crystal & symmetry & functional & result \\
\hline
Ca$_2$Pt$_4$Ga$_3$Bi & P$\bar{4}$m2 & r2SCAN meta-GGA & main component V$_{zz}$ of the EFG tensor at Ca 1.78 ×10²¹ V/m²; asymmetry parameter η of the Ca EFG tensor 0.32; magnitude of the Ca quadrupole coupling constant 1.76 MHz; highest Ca NQR frequency 0.373 MHz; main component V$_{zz}$ of the EFG tensor at Bi -27.6 ×10²¹ V/m²; asymmetry parameter η of the Bi EFG tensor 0.00 \\
ScZrTi$_2$P$_2$ & I4mm & r2SCAN meta-GGA & main component V$_{zz}$ of the EFG tensor at Sc -2.47 ×10²¹ V/m²; asymmetry parameter η of the Sc EFG tensor 0.01; magnitude of the Sc quadrupole coupling constant 13.1 MHz; highest Sc NQR frequency 2.81 MHz; main component V$_{zz}$ of the EFG tensor at Zr -5.69 ×10²¹ V/m²; asymmetry parameter η of the Zr EFG tensor 0.01 \\
La$_2$SnSi$_2$ & P4/mbm & r2SCAN meta-GGA & main component V$_{zz}$ of the EFG tensor at La 10.6 ×10²¹ V/m²; asymmetry parameter η of the La EFG tensor 0.34; magnitude of the La quadrupole coupling constant 52.9 MHz; highest La NQR frequency 11.2 MHz; main component V$_{zz}$ of the EFG tensor at Sn -23.1 ×10²¹ V/m²; asymmetry parameter η of the Sn EFG tensor 0.00 \\
Ca$_2$SnI$_6$ & P$\bar{3}$1m & r2SCAN+rVV10 & main component V$_{zz}$ of the EFG tensor at I 12.4 ×10²¹ V/m²; asymmetry parameter η of the I EFG tensor 0.20; magnitude of the I quadrupole coupling constant 206 MHz; highest I NQR frequency 61.2 MHz \\
NiPt$_4$CuGa$_2$ & P4/mmm & r2SCAN meta-GGA & main component V$_{zz}$ of the EFG tensor at Ni 2.65 ×10²¹ V/m²; asymmetry parameter η of the Ni EFG tensor 0.00; magnitude of the Ni quadrupole coupling constant 10.4 MHz; highest Ni NQR frequency 5.20 MHz; main component V$_{zz}$ of the EFG tensor at Cu 0.89 ×10²¹ V/m²; asymmetry parameter η of the Cu EFG tensor 0.00 \\
LiTb$_2$FeO$_6$ & R$\bar{3}$ & r2SCAN+U & main component V$_{zz}$ of the EFG tensor at O 8.00 ×10²¹ V/m²; asymmetry parameter η of the O EFG tensor 0.36; magnitude of the O quadrupole coupling constant 4.95 MHz; highest O NQR frequency 1.45 MHz \\
Nb$_2$Pd$_9$Al & P4/mmm & r2SCAN meta-GGA & main component V$_{zz}$ of the EFG tensor at Nb 1.68 ×10²¹ V/m²; asymmetry parameter η of the Nb EFG tensor 0.00; magnitude of the Nb quadrupole coupling constant 13.0 MHz; highest Nb NQR frequency 2.17 MHz; main component V$_{zz}$ of the EFG tensor at Al 0.05 ×10²¹ V/m²; asymmetry parameter η of the Al EFG tensor 0.00 \\
Rb2PbCuF6 & I4/m & r2SCAN+U & main component V$_{zz}$ of the EFG tensor at Rb -0.93 ×10²¹ V/m²; asymmetry parameter η of the Rb EFG tensor 0.00; magnitude of the Rb quadrupole coupling constant 3.00 MHz; highest Rb NQR frequency 1.50 MHz; main component V$_{zz}$ of the EFG tensor at Pb -12.9 ×10²¹ V/m²; asymmetry parameter η of the Pb EFG tensor 0.02 \\
La2NiGa7 & P-4m2 & r2SCAN meta-GGA & main component V$_{zz}$ of the EFG tensor at La -4.24 ×10²¹ V/m²; asymmetry parameter η of the La EFG tensor 0.55; magnitude of the La quadrupole coupling constant 21.1 MHz; highest La NQR frequency 4.38 MHz; main component V$_{zz}$ of the EFG tensor at Ni -1.26 ×10²¹ V/m²; asymmetry parameter η of the Ni EFG tensor 0.00 \\
monoclinic Tl2Ca2USe6 & C2/m & r2SCAN+rVV10 & main component V$_{zz}$ of the EFG tensor at Tl -4.93 ×10²¹ V/m²; asymmetry parameter η of the Tl EFG tensor 0.19; main component V$_{zz}$ of the EFG tensor at Ca 0.68 ×10²¹ V/m²; asymmetry parameter η of the Ca EFG tensor 0.08; magnitude of the Ca quadrupole coupling constant 0.672 MHz; highest Ca NQR frequency 0.144 MHz \\
Na$_3$Cr$_2$PaTe$_6$ & C2/m & r2SCAN+rVV10 & main component V$_{zz}$ of the EFG tensor at Cr -0.43 ×10²¹ V/m²; asymmetry parameter η of the Cr EFG tensor 0.42; magnitude of the Cr quadrupole coupling constant 1.57 MHz; highest Cr NQR frequency 0.806 MHz \\
SrPtGeO$_5$ & C2/c & r2SCAN meta-GGA & main component V$_{zz}$ of the EFG tensor at Sr 13.1 ×10²¹ V/m²; asymmetry parameter η of the Sr EFG tensor 0.29; magnitude of the Sr quadrupole coupling constant 96.7 MHz; highest Sr NQR frequency 16.0 MHz; main component V$_{zz}$ of the EFG tensor at Ge 2.43 ×10²¹ V/m²; asymmetry parameter η of the Ge EFG tensor 0.15 \\
LiTiO(AsO$_4$) & Pnma & r2SCAN meta-GGA & main component V$_{zz}$ of the EFG tensor at Li -0.106 ×10²¹ V/m²; asymmetry parameter η of the Li EFG tensor 0.27; magnitude of the Li quadrupole coupling constant 0.103 MHz; highest Li NQR frequency 0.052 MHz; main component V$_{zz}$ of the EFG tensor at Ti -4.39 ×10²¹ V/m²; asymmetry parameter η of the Ti EFG tensor 0.05 \\
PdAu2Al2 & Cmc21 & r2SCAN meta-GGA & main component V$_{zz}$ of the EFG tensor at Pd -1.27 ×10²¹ V/m²; asymmetry parameter η of the Pd EFG tensor 0.55; magnitude of the Pd quadrupole coupling constant 20.3 MHz; highest Pd NQR frequency 5.77 MHz \\
Ti$_5$Co$_6$In & Cmmm & r2SCAN meta-GGA & main component V$_{zz}$ of the EFG tensor at In -2.32 ×10²¹ V/m²; asymmetry parameter η of the In EFG tensor 0.28; magnitude of the In quadrupole coupling constant 43.3 MHz; highest In NQR frequency 7.17 MHz \\
La$_8$Rh$_2$IrPt & P2/m & r2SCAN meta-GGA & main component V$_{zz}$ of the EFG tensor at Rh -9.09 ×10²¹ V/m²; asymmetry parameter η of the Rh EFG tensor 0.75 \\
MnGa2WO8 & Cmmm & r2SCAN+U & main component V$_{zz}$ of the EFG tensor at Mn -6.41 ×10²¹ V/m²; asymmetry parameter η of the Mn EFG tensor 0.28; magnitude of the Mn quadrupole coupling constant 51.1 MHz; highest Mn NQR frequency 15.1 MHz; main component V$_{zz}$ of the EFG tensor at Ga 8.16 ×10²¹ V/m²; asymmetry parameter η of the Ga EFG tensor 0.24 \\
V$_4$InC$_2$P & P$\bar{6}$m2 & r2SCAN meta-GGA & main component V$_{zz}$ of the EFG tensor at P -3.52 ×10²¹ V/m²; asymmetry parameter η of the P EFG tensor 0.00 \\
SrScMg2In4 & R-3m & r2SCAN meta-GGA & main component V$_{zz}$ of the EFG tensor at Sr 0.02 ×10²¹ V/m²; main component V$_{zz}$ of the EFG tensor at Sc -1.61 ×10²¹ V/m²; asymmetry parameter η of the Sc EFG tensor 0.00; magnitude of the Sc quadrupole coupling constant 8.58 MHz; highest Sc NQR frequency 1.84 MHz; main component V$_{zz}$ of the EFG tensor at Mg 0.86 ×10²¹ V/m² \\
KTb$_2$CuS$_4$ & Cmcm & r2SCAN meta-GGA & main component V$_{zz}$ of the EFG tensor at K 0.68 ×10²¹ V/m²; asymmetry parameter η of the K EFG tensor 0.64; magnitude of the K quadrupole coupling constant 0.990 MHz; highest K NQR frequency 0.527 MHz; main component V$_{zz}$ of the EFG tensor at Cu -2.46 ×10²¹ V/m²; asymmetry parameter η of the Cu EFG tensor 0.92 \\
TlMnNpCl$_6$ & P$\bar{3}$1c & r2SCAN+U & main component V$_{zz}$ of the EFG tensor at Tl -1.71 ×10²¹ V/m²; asymmetry parameter η of the Tl EFG tensor 0.00; main component V$_{zz}$ of the EFG tensor at Mn -0.096 ×10²¹ V/m²; asymmetry parameter η of the Mn EFG tensor 0.00; magnitude of the Mn quadrupole coupling constant 0.766 MHz; highest Mn NQR frequency 0.230 MHz \\
Hf$_4$CuIn & P4/mmm & r2SCAN meta-GGA & main component V$_{zz}$ of the EFG tensor at Cu -4.34 ×10²¹ V/m²; asymmetry parameter η of the Cu EFG tensor 0.00; magnitude of the Cu quadrupole coupling constant 23.1 MHz; highest Cu NQR frequency 11.5 MHz; main component V$_{zz}$ of the EFG tensor at In -12.9 ×10²¹ V/m²; asymmetry parameter η of the In EFG tensor 0.00 \\
MnSn$_2$O$_2$Br$_2$ & C2/m & r2SCAN+U+rVV10 & main component V$_{zz}$ of the EFG tensor at Mn -7.11 ×10²¹ V/m²; asymmetry parameter η of the Mn EFG tensor 0.18; magnitude of the Mn quadrupole coupling constant 56.7 MHz; highest Mn NQR frequency 16.9 MHz; main component V$_{zz}$ of the EFG tensor at Sn -22.8 ×10²¹ V/m²; asymmetry parameter η of the Sn EFG tensor 0.49 \\
EuMgNi$_2$Ge$_2$ & P$\bar{3}$m1 & r2SCAN meta-GGA & main component V$_{zz}$ of the EFG tensor at Eu -3.37 ×10²¹ V/m²; asymmetry parameter η of the Eu EFG tensor 0.04; magnitude of the Eu quadrupole coupling constant 73.7 MHz; highest Eu NQR frequency 22.1 MHz; main component V$_{zz}$ of the EFG tensor at Mg 1.55 ×10²¹ V/m²; asymmetry parameter η of the Mg EFG tensor 0.01 \\
SrZnOSe & P2$_1$2$_1$2$_1$ & r2SCAN meta-GGA & main component V$_{zz}$ of the EFG tensor at Sr -7.83 ×10²¹ V/m²; asymmetry parameter η of the Sr EFG tensor 0.18; magnitude of the Sr quadrupole coupling constant 57.7 MHz; highest Sr NQR frequency 9.60 MHz; main component V$_{zz}$ of the EFG tensor at Zn -4.95 ×10²¹ V/m²; asymmetry parameter η of the Zn EFG tensor 0.48 \\
Zr$_6$GaSn & Pm$\bar{3}$ & r2SCAN meta-GGA & main component V$_{zz}$ of the EFG tensor at Zr 10.9 ×10²¹ V/m²; asymmetry parameter η of the Zr EFG tensor 0.04; magnitude of the Zr quadrupole coupling constant 46.4 MHz; highest Zr NQR frequency 13.9 MHz; main component V$_{zz}$ of the EFG tensor at Ga 0.00 ×10²¹ V/m²; main component V$_{zz}$ of the EFG tensor at Sn 0.00 ×10²¹ V/m² \\
La$_3$Co$_3$Al & Cmcm & r2SCAN meta-GGA & main component V$_{zz}$ of the EFG tensor at Al -2.18 ×10²¹ V/m²; asymmetry parameter η of the Al EFG tensor 0.81; magnitude of the Al quadrupole coupling constant 7.72 MHz; highest Al NQR frequency 2.11 MHz \\
TlAg2IF2 & P21/m & r2SCAN meta-GGA & main component V$_{zz}$ of the EFG tensor at F -0.81 ×10²¹ V/m²; asymmetry parameter η of the F EFG tensor 0.37 \\
Cs$_3$Re$_3$S$_4$I$_4$ & Fm$\bar{3}$m & r2SCAN+rVV10 & main component V$_{zz}$ of the EFG tensor at Cs -2.28 ×10²¹ V/m²; asymmetry parameter η of the Cs EFG tensor 0.10; magnitude of the Cs quadrupole coupling constant 0.189 MHz; highest Cs NQR frequency 0.041 MHz; main component V$_{zz}$ of the EFG tensor at Re 4.55 ×10²¹ V/m²; asymmetry parameter η of the Re EFG tensor 0.00 \\
CaLaPt & Amm2 & r2SCAN meta-GGA & main component V$_{zz}$ of the EFG tensor at Ca -4.06 ×10²¹ V/m²; asymmetry parameter η of the Ca EFG tensor 0.52; magnitude of the Ca quadrupole coupling constant 4.01 MHz; highest Ca NQR frequency 0.835 MHz; main component V$_{zz}$ of the EFG tensor at La 10.2 ×10²¹ V/m²; asymmetry parameter η of the La EFG tensor 0.86 \\
Ni$_8$P$_2$S & C2/m & r2SCAN meta-GGA & main component V$_{zz}$ of the EFG tensor at P -1.62 ×10²¹ V/m²; asymmetry parameter η of the P EFG tensor 0.35; main component V$_{zz}$ of the EFG tensor at S 2.48 ×10²¹ V/m²; asymmetry parameter η of the S EFG tensor 0.53; magnitude of the S quadrupole coupling constant 4.16 MHz; highest S NQR frequency 2.18 MHz \\
BaRuZnP & P4/nmm & r2SCAN meta-GGA & main component V$_{zz}$ of the EFG tensor at P -1.73 ×10²¹ V/m²; asymmetry parameter η of the P EFG tensor 0.00 \\